Computed values

HfZrO4 (space group Pc), Al on Zr's site next to C on O's site, an ordered alloy, in its lowest form at each charge
functional: DFT-r2SCAN
remark: not checked against measurements
relaxation volume (charge +3, Fermi level at the valence band top): 3.6 Å³
relaxation volume (charge +3, Fermi level at the conduction band bottom): 9.9 Å³
slope of the formation energy with tensile biaxial strain in the (001) plane (charge +3, Fermi level at the valence band top): -113 meV/%
slope of the formation energy with tensile strain under uniaxial stress along [100] (charge +3, Fermi level at the valence band top): -71 meV/%

gas-phase dissociative ionization e⁻ + InMe2(SiH3) → InMe2⁺ + SiH3 + 2 e⁻
functional: CCSD(T)//ωB97X-D3(BJ)
remark: not checked against measurements
thermochemical threshold energy at 0 K: 8.52 eV

wurtzite BeO (space group P63mc), interstitial H
functional: DFT-HSE06
highest stable charge: 1 e
lowest stable charge: -1 e

TaF4* + NH3* formation from Ta(NH3)F4* on the (10-11) plane of ε-TaN with a terminating N layer
functional: rev-vdW-DF2
remark: this method missed its lab check; the barrier may be too low, as DFT didn't follow the whole path
activation barrier from the adsorbed reactant: 0.66 eV

electron-impact fragmentation of HfHCl3 gas into the cation HfHCl2⁺ and the atomic anion Cl⁻
functional: r2SCAN-D4//ωB97X-D3(BJ)
remark: not checked against measurements
thermochemical threshold energy at 0 K: 9.44 eV

gas-phase reaction Bi(NEt2)3 → Bi(NHEt)(NEt2)2 + C2H4
functional: transition-state theory on PBE0-D3(BJ)
remark: not checked against measurements
log10 of the high-pressure rate constant in s⁻¹ (200 °C): -13.8
log10 of the high-pressure rate constant in s⁻¹ (300 °C): -9.1
log10 of the high-pressure rate constant in s⁻¹ (400 °C): -5.7

HBr-induced splitting of InCl2(H2O)-NH2 (InN model cluster) at its In–N bond under aqueous conditions, 3 further explicit waters, etchant at 1 mol/L, its parts already together, a path on which the metal first binds the new group
functional: PBE0-D3(BJ)/SMD//B3LYP-D4
remark: this method missed its lab check; the vibrations don't confirm a saddle; includes the metal's uptake of water; the metal may hold too few waters
Gibbs energy of the first transition state relative to the separated reactants (In-Br forms, 25 °C): -22.8 kJ/mol

cubic LiAl3 (space group Pm-3m), Li_Al–V_Al defect complex
functional: PBEsol + transition-state theory with r2SCAN vibrations
remark: the same calculation in r2SCAN missed its lab check on diffusion in compounds
log10 of the defect's own diffusion coefficient in cm²/s at 300 °C: -8.1

rutile MgF2 (space group P42/mnm), H on F's site, in the growth that favours it most, with chemical potentials relative to the elements of -0.71 eV for H and -5.76 eV for F
functional: r2SCAN with HSE06 band edges
remark: not checked against measurements
formation energy with Fermi level at valence band top (charge +2): -7.56 eV
formation energy with Fermi level at valence band top (charge 0): 0.40 eV
formation energy with Fermi level in mid gap: 0.40 eV

In substituting for Ti at the head-to-tail 90° (101) domain wall in tetragonal PbTiO3, charge -1, defect at (0.5, 0.5, 0.5) of the non-polar parent's cell, one defect per 89 Å² of wall
functional: r2SCAN on r2SCAN+rVV10 geometries
remark: not checked against measurements; the periodic cell distorts the wall's potential step; uncorrected for its images' field, which can attract the wall; a lower bound
highest overall climb for the wall to pass the defect (easier direction): 0.178 eV
highest overall climb for the wall to pass the defect (harder direction): 0.178 eV

cubic GaP, Zn_Ga center, charge -1, no free-carrier scattering
functional: r2SCAN + T-matrix and Boltzmann transport
remark: this method missed its lab check on dopants that give free carriers; the defect's scattering is probably a little low
lattice thermal conductivity at 300 K (1e17 defects/cm³): 104 W/(m K)
lattice thermal conductivity at 300 K (1e18 defects/cm³): 104 W/(m K)
lattice thermal conductivity at 300 K (1e19 defects/cm³): 102 W/(m K)
lattice thermal conductivity at 300 K (1e20 defects/cm³): 92.6 W/(m K)
lattice thermal conductivity at 300 K (1e21 defects/cm³): 57.7 W/(m K)

low-density amorphous InGaZnO4 (5.53 g/cm³), O atom (bonded to 1 In and 2 Ga; 3.63 Å from the defect) at interstitial H (charge -1; as a hydroxyl; nearest metals In at 2.6 Å, Ga at 2.6 Å, Ga at 3.1 Å, In at 3.3 Å and Ga at 3.4 Å)
functional: DFT-r2SCAN
remark: such values missed their lab check; a learned potential made the glass; metals trap two of the electrons, and in HSE06 such forms are almost never as stable as charge +1
quadrupole coupling C_Q of ¹⁷O: 5.01 MHz
field-gradient asymmetry η: 0.78

gas-phase addition of SiH4 to MoO2F2 to form MoO(SiH3)(OH)F2
functional: transition-state theory with Eckart tunneling on PBE0-D3(BJ)//ωB97X-D3(BJ)
remark: not checked against measurements; may be far slower at low pressure
log10 of the rate constant in cm³ molecule⁻¹ s⁻¹ (100 °C, high-pressure limit): -33.4
log10 of the rate constant in cm³ molecule⁻¹ s⁻¹ (200 °C, high-pressure limit): -29.2
log10 of the rate constant in cm³ molecule⁻¹ s⁻¹ (300 °C, high-pressure limit): -26.4
log10 of the rate constant in cm³ molecule⁻¹ s⁻¹ (400 °C, high-pressure limit): -24.3

RuAl (space group Pm-3m), Ge on Ru's site
functional: PBEsol on r2SCAN geometries
remark: not checked against measurements
solution energy (against bulk Ge and bulk Ru): 0.81 eV

gaseous TiCp(OH)2, name: (cyclopentadienyl)dihydroxotitanium
functional: ωB97M-V without VV10//ωB97X-D3(BJ)
remark: not checked against measurements
mean static electronic polarizability: 13.6 Å³

interstitial O at a Σ17 61.9° (1 -5 5)/(-7 -1 1) asymmetric GB in bcc Mo, site ranked 26 of 60 from the most stable by a learned potential, 0.71 solute atoms per nm²
functional: RPBE
remark: not checked against measurements
segregation energy from its most stable site in bulk Mo (negative if bound): -1.68 eV

I atom transfer from adsorbed TaI3 to the Si-terminated TaSi2(10-12) surface, leaving TaI2*
functional: RPBE//rev-vdW-DF2
remark: the surface itself rearranges; the top lies below the separated reactants or products
activation barrier from the adsorbed reactant: 0.12 eV

organosilicate glass (SiCOH) with CH2 as a quarter of its bridges (modelled as Si32C16O48H32), one triplet O2 molecule, at one cell's lowest site, centred 2.69 Å from the nearest atom of the undisturbed glass, closest contact O to H 2.76 Å
functional: r2SCAN on r2SCAN+rVV10 geometries
remark: not checked against measurements; the glass is a bond-switching model; the search can miss sites where the gas takes an electron or reacts
solution energy (from the free gas, negative if bound): -0.08 eV

amorphous Ga2O3, H atom (no metal; nearest O at 2.38 and 2.60 Å) with the most spin in its sphere at interstitial H (charge 0; as unbonded H; nearest metals Ga at 2.6 Å, Ga at 2.9 Å, Ga at 2.9 Å, Ga at 2.9 Å and Ga at 3.0 Å)
functional: DFT-r2SCAN
remark: a learned potential made the glass; the structure isn't a minimum in HSE06; this form is never the stable one in HSE06
net s spin on the atom (in its PAW sphere): 0.360 electrons

diamond cubic Si (space group Fd-3m), Zn_Si–C_Si center, net spin 1 μB at charge -1 and 0 μB at charge -2
functional: DFT-r2SCAN
mass-weighted displacement ΔQ between the charge states (-1/-2): 1.21 amu^½ Å
largest displacement of an atom between the charge states (-1/-2): 0.08 Å

SrTiO3 with the perovskite structure, (001) film at -1% biaxial strain, space group I4cm, pseudocubic axes a ≤ b, single domain at 0 K and fixed strain
functional: DFT (LDA)
remark: the same calculation in r2SCAN+rVV10 missed its lab check; functionals disagree on how polar it is; seems to include a switch that may be irreversible; the cell is polar, so this may be a frozen ferroelectric's response; omits the quantum motion that keeps real SrTiO3 non-polar
permittivity between fields of ±1 MV/cm (normal to the film): 223
polarization induced by 1 MV/cm (normal to the film, in the stiffer sense): 13.24 μC/cm²
energy density stored at 1 MV/cm (normal to the film, in the stiffer sense): 4.81 J/cm³

corundum (Al2O3), Ru_i center, net spin 0 μB at charge +2 and 1 μB at charge +1
functional: DFT-r2SCAN
remark: such values missed their lab check
relaxation energy (charge +2, from the geometry of charge +1): 1.68 eV
Huang Rhys factor (charge +2, from the geometry of charge +1): 23
effective phonon energy (charge +2, along the +2/+1 configuration coordinate): 68 meV
relaxation energy (charge +1, from the geometry of charge +2): 1.68 eV
Huang Rhys factor (charge +1, from the geometry of charge +2): 24
effective phonon energy (charge +1, along the +2/+1 configuration coordinate): 64 meV

rhombohedral Ni12YB6 (space group R-3m), r2SCAN structure
functional: DFT-PBEsol
ballistic conductance per area (across the (0001) plane): 0.587 ×10¹⁵ S/m²
ballistic conductance per area (across the (10-10) plane): 0.527 ×10¹⁵ S/m²
ballistic conductance per area (across the (11-20) plane): 0.518 ×10¹⁵ S/m²
ballistic conductance per area (across the (10-11) plane): 0.552 ×10¹⁵ S/m²

aqueous reaction H3PO4 + Sc(OH)2(NHSc(OH)2(H2O))(H2O) → Sc(OH)2(OP(O)(OH)2)(H2O) + Sc(OH)2(NH2)(H2O), undissociated molecules at 1 mol/L in pure water, no explicit solvent
functional: PBE0-D3(BJ)/SMD//B3LYP-D4
remark: checked against only a few measurements
Gibbs energy of reaction at 25 °C: -103.3 kJ/mol

argutite (GeO2), Ga_Ge center, charge -1, no free-carrier scattering, 1e20 defects/cm³
functional: PBEsol (partly with r2SCAN force constants) + T-matrix and Boltzmann transport
remark: the same calculation in r2SCAN missed its lab check on dopants that give free carriers; the defect's scattering is probably a little low
mean phonon-defect scattering rate from the force-constant change alone (1.5 THz): 0.029 ns⁻¹
mean phonon-defect scattering rate from the force-constant change alone (2 THz): 0.097 ns⁻¹
mean phonon-defect scattering rate from the force-constant change alone (3 THz): 0.84 ns⁻¹
mean phonon-defect scattering rate from the force-constant change alone (4 THz): 8.3 ns⁻¹
mean phonon-defect scattering rate from the force-constant change alone (6 THz): 18 ns⁻¹
mean phonon-defect scattering rate from the force-constant change alone (8 THz): 28 ns⁻¹

surface step Ru(C2H5)* + O* → Ru(C2H4)* + OH* on the (10-11) face of ruthenium
functional: RPBE//rev-vdW-DF2
activation barrier from the separately adsorbed reactants: 1.23 eV

amorphous phase of In-Ga-Zn-O with 2:2:1 cation stoichiometry, O atom (neighbours Ga at 1.84 Å (which has 4 O), In at 2.11 Å (5 O), In at 2.16 Å (5 O)), defect-free, quenched sample 4
functional: HSE06 ΔSCF on r2SCAN geometries
remark: not checked against measurements; a learned potential made the glass
core-level O 1s binding-energy shift (relative to its element's mean in the defect-free film): -0.12 eV

pristine TiN(100), reaction Ru(EtCp)(dmpd) → Ru(EtCp)* + dmpd* (Ru(EtCp)(dmpd) = (2,4-dimethylpentadienyl)(ethylcyclopentadienyl)ruthenium) at a full inhibitor layer of trimethoxy(propyl)silane (bound by Si(nPr)(OMe)3 → SiC5H13O2* + CH3O*; 1.7 per nm²), 1.78 nm² cell
functional: rev-vdW-DF2//r2SCAN+rVV10
remark: not checked against measurements; a structure isn't fully relaxed; from a constrained structure, not a true saddle; its electronic state is in doubt
activation barrier (from the adsorbed state): 5.39 eV

gaseous GeCl2(NH2), name: amidodichlorogermanium
functional: ωB97M-V without VV10//ωB97X-D3(BJ)
dipole moment: 3.19 D

monoclinic Al7BN8 (space group Cm), As_i center, an ordered alloy
functional: DFT-HSE06
remark: a lower state may be missing; a charge may not be stable; the host's gap may be too narrow; this method missed its lab check
transition level above valence band (+1/0): 2.95 eV
transition level below conduction band (+1/0): 2.10 eV
transition level above valence band (0/-1): 3.10 eV
transition level below conduction band (0/-1): 1.96 eV

Y,Si-codoped polar orthorhombic (Pca2_1) HfO2 with Y on 12.5% and Si on 6.25% of the cation sites and compensating vacancies on 3.12% of the O sites, stress-free, one quasi-random Hf26Y4Si2O62 cell, single domain, axis 1 the long one and 3 along the polarization as counted from fluorite
functional: r2SCAN+rVV10
remark: the polar phase is strongly distorted
clamped-ion elastic constant C33: 438 GPa

dissociative electron attachment to gas-phase AlCl2(PH3) yielding Cl⁻ and AlCl(PH3)
functional: ωB97M-V//ωB97X-D3(BJ)
remark: not checked against measurements
thermochemical threshold energy at 0 K: -0.37 eV